According to RPBE on r2SCAN+rVV10 geometries, a shorted capacitor of polar (Pca21) Hf0.5Zr0.5O2 (001) between W(110) electrodes (8 cation planes thick, ordered alloy, bcc W strained to fit the film, abrupt single-domain model, polarization counted from cubic fluorite, with Ti in place of all the outermost cations at its top interface, polarized toward the top interface) (remark: not checked against measurements) has an Ez in the film (+z along the out-of-plane polarization) of 1.5 MV/cm.
According to PBEsol on r2SCAN+rVV10 geometries, a shorted capacitor of polar (Pca21) Hf0.5Zr0.5O2 (001) between Mo(110) electrodes (8 cation planes thick, ordered alloy, bcc Mo strained to fit the film, abrupt single-domain model, polarization counted from cubic fluorite, with Y in place of all the outermost cations and 1/2 O removed for each outermost cation at its top interface, polarized toward the top interface) (remark: not checked against measurements) has an Ez in the film (+z along the out-of-plane polarization) of -3.1 MV/cm.